Simulation summary

Mn5SbTe2 (I4/mmm, no. 139) by rVV10+SOC → net magnetization 1.30 μ_B/atom
AlB2P2As (Imm2, no. 44), under 2.5 GPa by HSE06 hybrid DFT → average volume per atom 14.6 Å³/atom